Within r²SCAN molecular dynamics, one impact of a neutral 25 eV Kr atom on (100) surface of silicon, initially bare with p(2×2) buckled dimers, after addition of 10.2 chlorine atoms per square nanometer (perpendicular incidence, path 1.55 Å from one Cl lying 0.7 Å below the top and 1.81 Å from a second Cl lying 1.9 Å below the top, slab temperature 0 K) (remark: one trajectory, not a mean) is found to have a greatest depth of the Kr (below the host's highest atom, negative above it) of 3.56 Å, a closest approach of the projectile to any Cl atom of 2.12 Å, a closest approach of the projectile to any Si atom of 2.45 Å, a greatest recoil energy of any of the slab's Si atoms of 1.61 eV and a greatest recoil energy of any of the slab's Cl atoms of 4.84 eV.